DFT results

At the rev-vdW-DF2 on r2SCAN+rVV10 geometries level, the reaction Si-CH3 + H2 → Si-H + CH4 of one molecule with one Si-CH3 bond in Si30C10O55H30 model of organosilicate glass (SiCOH) with a methyl-to-silicon ratio of 1:3 (at one 1.83 Å bond picked for a low product, with the attacked Si bonded to 3 O and 1 C, and the leaving C to 3 H and 1 Si at angles of 110°, 111° and 112° to the bond) (remark: not checked against measurements; the glass is a bond-switching model) shows an energy of the pre-reaction complex relative to the gas-phase molecule and the bare glass of 0.25 eV. At the RPBE on rescaled r2SCAN geometries level, an unsupported (10-10) film with a thickness of 0.7 nm, made of Ru (elemental ruthenium) (P6_3/mmc, #194) (6 atomic layers, both faces Ru-terminated and cut 0.78 Å above the next layer, with 8.7 N atoms/nm² adsorbed in an ordered layer on the top face, 300 K, current along [0001]) (remark: not checked against measurements; functionals differ widely on its moments) shows a ballistic Landauer conductance per width of 6.73 G₀/nm, a ballistic conductance per unit cross-sectional area of 0.734 ×10¹⁵ S/m², an area-normalized ballistic conductance relative to bulk of 0.445, a conductivity normalised by its bulk value at the same constant τ of 0.168, a majority-spin ballistic conductance fraction G_maj/(G_maj + G_min) of 56 % and a ballistic conductance relative to the clean film along the same crystal direction of 0.552.